{"formula": "Sr0.5Pb0.5ZrO3/lead metastannate heterostructure on a (001) PbSnO3 substrate", "xc": "a dielectric-dependent hybrid + spin-orbit coupling", "hole barrier from the first layer into the second [eV]": 0.301, "computed first layer's gap [eV]": 4.213, "computed second layer's gap [eV]": 3.003}
{"formula": "barium titanate/sodium tantalate heterostructure on a (001) BaTiO3 substrate", "xc": "a dielectric-dependent hybrid + spin-orbit coupling", "hole barrier from the first layer into the second [eV]": 0.388, "computed first layer's gap [eV]": 3.187, "computed second layer's gap [eV]": 4.054}
{"formula": "SrZr0.25Ti0.75O3/CaTiO3 on NdGaO3(001)", "xc": "a dielectric-dependent hybrid + spin-orbit coupling", "hole barrier from the first layer into the second [eV]": -0.130, "computed first layer's gap [eV]": 3.825, "computed second layer's gap [eV]": 3.881}
{"formula": "SrHf0.5Sn0.5O3/strontium zirconate heterostructure on a (001) SrZrO3 substrate", "xc": "a dielectric-dependent hybrid + spin-orbit coupling", "hole barrier from the first layer into the second [eV]": -0.119, "computed first layer's gap [eV]": 6.576, "computed second layer's gap [eV]": 5.925}
{"formula": "Ba0.5Sr0.5ZrO3/lead metastannate heterostructure on a (001) LaInO3 substrate", "xc": "a dielectric-dependent hybrid + spin-orbit coupling", "hole barrier from the first layer into the second [eV]": -0.813, "computed first layer's gap [eV]": 5.492, "computed second layer's gap [eV]": 2.993}
{"formula": "SrHf0.75Ti0.25O3/barium zirconate heterostructure on a (001) LaInO3 substrate", "xc": "a dielectric-dependent hybrid + spin-orbit coupling", "hole barrier from the first layer into the second [eV]": 0.137, "computed first layer's gap [eV]": 4.733, "computed second layer's gap [eV]": 5.265}
{"formula": "K0.5Ag0.5TaO3/CaZrO3 on SrTiO3(001)", "xc": "a dielectric-dependent hybrid + spin-orbit coupling", "hole barrier from the first layer into the second [eV]": 0.635, "computed first layer's gap [eV]": 3.496, "computed second layer's gap [eV]": 6.229}
{"formula": "β-Al0.75In0.5Ga0.75O3/β-In0.25Ga1.75O3 heterostructure on a (−201) β-In0.25Ga1.75O3 substrate", "xc": "a dielectric-dependent hybrid + spin-orbit coupling", "remark": "this method failed a lab check: barrier for holes", "hole barrier from the first layer into the second [eV]": 0.114}